* Ti$_{3}$Au$_{2}$In$_{3}$ (P$\bar{6}$2m): DFT-r2SCAN states at the Fermi level per eV per atom of its element (Ti 3d) 1.13, states at the Fermi level per eV per atom of its element (Au 5d) 0.10, states at the Fermi level per eV per atom of its element (In 5s) 0.043, states at the Fermi level per eV per atom of its element (In 5p) 0.21
* CaLaRu$_{2}$Sn$_{2}$ (P4mm): DFT-r2SCAN states at Fermi level with spin-orbit coupling 0.59 per eV per atom
* LaFeTh$_{2}$N$_{5}$ (I4/mcm): DFT-r2SCAN sizes of spin moments (with spin-orbit coupling, Fe) 2.59 μB
* Na2PaTe3 (C2/m): r2SCAN+rVV10 electron effective mass 10.00 electron masses